Simulation summary

Hf$_{0.5}$Zr$_{0.5}$O$_{2}$ in the tetragonal P42/nmc phase with 6.25% tin substitution on the cation sublattice, zero stress, one Hf$_{15}$Zr$_{15}$Sn$_{2}$O$_{64}$ special quasirandom structure (SQS); r²SCAN+rVV10; effective CN of O: 3.2; mean bond length around O: 2.136 Å
monoclinic P21/c HfO$_{2}$ co-doped with Si (3.12%) and Ti (3.12%) on the cation sublattice, zero stress, one Hf$_{30}$SiTiO$_{64}$ special quasirandom structure (SQS); r²SCAN+rVV10; effective CN of O: 3.3; mean bond length around O: 2.099 Å